First-principles data

Within diffusion Monte Carlo on cohesion (with LDA's fixed nodes, against r²SCAN), β-strontium cyanamide [R-3m] is found to have a correction by diffusion Monte Carlo to the cohesive energy of -0.04 eV per atom.
K3OCl [Pnma] was studied in diffusion Monte Carlo on cohesion (with LDA's fixed nodes, against r²SCAN), where its correction by diffusion Monte Carlo to the cohesive energy equals -0.01 eV per atom.
Within diffusion Monte Carlo on cohesion (with LDA's fixed nodes, against r²SCAN), K2B12H12 (potassium dodecahydro-closo-dodecaborate) [Fm-3] is found to have a correction by diffusion Monte Carlo to the cohesive energy of -0.05 eV per atom.
Within diffusion Monte Carlo on cohesion (with LDA's fixed nodes, against r²SCAN), Mg7Al22O40 [Cm] is found to have a correction by diffusion Monte Carlo to the cohesive energy of -0.06 eV per atom.
Within diffusion Monte Carlo on cohesion (with LDA's fixed nodes, against r²SCAN), YScSi2O7 [C2] is found to have a correction by diffusion Monte Carlo to the cohesive energy of 0.01 eV per atom.
Within diffusion Monte Carlo on cohesion (with LDA's fixed nodes, against r²SCAN), CaMg2P2 [P-3m1] is found to have a correction by diffusion Monte Carlo to the cohesive energy of -0.15 eV per atom.
Within diffusion Monte Carlo on cohesion (with LDA's fixed nodes, against r²SCAN), Na2Ca(SO4)2 [C2/c] is found to have a correction by diffusion Monte Carlo to the cohesive energy of -0.06 eV per atom.
Within diffusion Monte Carlo on cohesion (with LDA's fixed nodes, against r²SCAN+rVV10), SrH2Cl4 [Fdd2] is found to have a correction by diffusion Monte Carlo to the cohesive energy of -0.05 eV per atom.
Within diffusion Monte Carlo on cohesion (with LDA's fixed nodes, against r²SCAN), Cs2TeO4 (cesium tellurate) [Pnma] is found to have a correction by diffusion Monte Carlo to the cohesive energy of -0.14 eV per atom.
Within diffusion Monte Carlo on cohesion (with LDA's fixed nodes, against r²SCAN+rVV10), B1 magnesium sulfide is found to have a correction by diffusion Monte Carlo to the cohesive energy of -0.23 eV per atom.
NaCl-type strontium selenide was studied in diffusion Monte Carlo on cohesion (with LDA's fixed nodes, against r²SCAN+rVV10), where its correction by diffusion Monte Carlo to the cohesive energy equals -0.22 eV per atom.
Within diffusion Monte Carlo on cohesion (with LDA's fixed nodes, against r²SCAN), akimotoite (magnesium metasilicate) [R-3] is found to have a correction by diffusion Monte Carlo to the cohesive energy of 0.00 eV per atom.
Within diffusion Monte Carlo on cohesion (with LDA's fixed nodes, against r²SCAN), LiAlTe2 (lithium aluminum telluride) [I-42d] is found to have a correction by diffusion Monte Carlo to the cohesive energy of 0.14 eV per atom.
Al2SiSe [I-42d] was studied in diffusion Monte Carlo on cohesion (with LDA's fixed nodes, against r²SCAN), where its correction by diffusion Monte Carlo to the cohesive energy equals 0.00 eV per atom.
Within diffusion Monte Carlo on cohesion (with LDA's fixed nodes, against r²SCAN), Al2CO (aluminum monoxycarbide) [R-3m] is found to have a correction by diffusion Monte Carlo to the cohesive energy of 0.00 eV per atom.
Within diffusion Monte Carlo on cohesion (with LDA's fixed nodes, against r²SCAN+rVV10), Ba2PBr [R-3m] is found to have a correction by diffusion Monte Carlo to the cohesive energy of -0.23 eV per atom.